{"formula": "LaPtCu4", "sg": "P-6m2", "xc": "r²SCAN", "zz component of the Pt electric-field-gradient tensor in its principal axis system [×10²¹ V/m²]": -14.9, "asymmetry parameter of the electric field gradient at Pt": 0.00}
{"formula": "SrPt2Au3", "sg": "P6/mmm", "xc": "r²SCAN", "zz component of the Au electric-field-gradient tensor in its principal axis system [×10²¹ V/m²]": 27.2, "asymmetry parameter of the electric field gradient at Au": 0.42, "Au quadrupolar coupling constant C_Q (absolute value) [MHz]": 360, "frequency of the uppermost Au NQR line [MHz]": 185}
{"formula": "IrZnCaO5", "sg": "No. 15", "xc": "r²SCAN", "zz component of the Ir electric-field-gradient tensor in its principal axis system [×10²¹ V/m²]": 14.7, "asymmetry parameter of the electric field gradient at Ir": 0.12, "Ir quadrupolar coupling constant C_Q (absolute value) [MHz]": 291, "frequency of the uppermost Ir NQR line [MHz]": 146}
{"formula": "ZnPt4Ni3", "sg": "No. 139", "xc": "r²SCAN", "zz component of the Pt electric-field-gradient tensor in its principal axis system [×10²¹ V/m²]": 8.72, "asymmetry parameter of the electric field gradient at Pt": 0.60}
{"formula": "AuInS", "sg": "P21/c", "xc": "r²SCAN", "zz component of the Au electric-field-gradient tensor in its principal axis system [×10²¹ V/m²]": 35.0, "asymmetry parameter of the electric field gradient at Au": 0.37, "Au quadrupolar coupling constant C_Q (absolute value) [MHz]": 463, "frequency of the uppermost Au NQR line [MHz]": 237}
{"formula": "Bi2Pt", "sg": "No. 157", "xc": "r²SCAN+rVV10", "zz component of the Pt electric-field-gradient tensor in its principal axis system [×10²¹ V/m²]": 1.78, "asymmetry parameter of the electric field gradient at Pt": 0.73}
{"formula": "CuMg2Ca3", "sg": "No. 63", "xc": "r²SCAN", "zz component of the Mg electric-field-gradient tensor in its principal axis system [×10²¹ V/m²]": -0.78, "asymmetry parameter of the electric field gradient at Mg": 0.57, "Mg quadrupolar coupling constant C_Q (absolute value) [MHz]": 3.76, "frequency of the uppermost Mg NQR line [MHz]": 1.07, "zz component of the Cu electric-field-gradient tensor in its principal axis system [×10²¹ V/m²]": -2.73, "asymmetry parameter of the electric field gradient at Cu": 0.11}
{"formula": "PtPd3Mo2", "sg": "No. 25", "xc": "r²SCAN", "zz component of the Pt electric-field-gradient tensor in its principal axis system [×10²¹ V/m²]": -5.83, "asymmetry parameter of the electric field gradient at Pt": 0.47}
{"formula": "Hg3NaCs4F12", "sg": "No. 229", "xc": "r²SCAN", "zz component of the Hg electric-field-gradient tensor in its principal axis system [×10²¹ V/m²]": -10.6}
{"formula": "AuBO3", "sg": "P21/c", "xc": "r²SCAN+rVV10", "zz component of the Au electric-field-gradient tensor in its principal axis system [×10²¹ V/m²]": -12.3, "asymmetry parameter of the electric field gradient at Au": 0.68, "Au quadrupolar coupling constant C_Q (absolute value) [MHz]": 163, "frequency of the uppermost Au NQR line [MHz]": 87.3, "zz component of the B electric-field-gradient tensor in its principal axis system [×10²¹ V/m²]": 2.63}
{"formula": "IrSc2Si2", "sg": "No. 12", "xc": "r²SCAN", "zz component of the Ir electric-field-gradient tensor in its principal axis system [×10²¹ V/m²]": 12.8, "asymmetry parameter of the electric field gradient at Ir": 0.62, "Ir quadrupolar coupling constant C_Q (absolute value) [MHz]": 253, "frequency of the uppermost Ir NQR line [MHz]": 134}
{"formula": "PtNiTa", "sg": "No. 40", "xc": "r²SCAN", "zz component of the Pt electric-field-gradient tensor in its principal axis system [×10²¹ V/m²]": -17.7, "asymmetry parameter of the electric field gradient at Pt": 0.05}